tetragonal P42/nmc HfO2 with La and V substituting 9.38% and 9.38% of the cations, respectively, stress-free, one quasi-random Hf26La3V3O64 cell / r2SCAN+rVV10 (remark: not checked against measurements; the tetragonal cell is distorted, and is tetragonal only on average) / one third of the trace of the optical dielectric tensor: 4.91
Y-Mo co-doped m-HfO2 (P21/c), 6.25 cat% Y and 3.12 cat% Mo, stress-free, one quasi-random Hf29Y2MoO64 cell / HSE06 (remark: not checked against measurements) / one third of the trace of the optical dielectric tensor: 4.32
La-Mo co-doped m-Hf0.5Zr0.5O2 (P21/c), 12.5 cat% La and 6.25 cat% Mo, stress-free, one quasi-random Hf13Zr13La4Mo2O64 cell / r2SCAN+rVV10 (remark: not checked against measurements; the monoclinic phase is strongly distorted) / one third of the trace of the optical dielectric tensor: 4.86
Mg-Nb co-doped m-ZrO2 (P21/c), 6.25 cat% Mg and 12.5 cat% Nb, stress-free, one quasi-random Zr26Nb4Mg2O64 cell / PBEsol (remark: not checked against measurements) / one third of the trace of the optical dielectric tensor: 5.41
Ca-Ta co-doped m-HfO2 (P21/c), 3.12 cat% Ca and 6.25 cat% Ta, stress-free, one quasi-random Hf29Ta2CaO64 cell / PBEsol (remark: not checked against measurements) / one third of the trace of the optical dielectric tensor: 4.99
tetragonal P42/nmc ZrO2 with Mg and Mo substituting 6.25% and 6.25% of the cations, respectively, stress-free, one quasi-random Zr28Mg2Mo2O64 cell / r2SCAN (remark: not checked against measurements; the tetragonal cell is distorted, and is tetragonal only on average; the cell is held, and may deform if free) / one third of the trace of the optical dielectric tensor: 5.05
Hf0.25Zr0.75O2:Ca (6.25 cat%) in the monoclinic P21/c phase with compensating V_O on 3.12% of sites, stress-free, one quasi-random Zr23Hf7Ca2O62 cell / LDA (remark: not checked against measurements) / one third of the trace of the optical dielectric tensor: 5.07
La-doped tetragonal HfO2 (P42/nmc, 6.25% cation substitution, 1.56% of O sites vacant for charge compensation) with dopants sequentially filling adjacent cation planes perpendicular to the b axis of the polar phase, stress-free, Hf30La2O63 cell / PBEsol (remark: not checked against measurements; the tetragonal cell is distorted, and is tetragonal only on average) / one third of the trace of the optical dielectric tensor: 5.13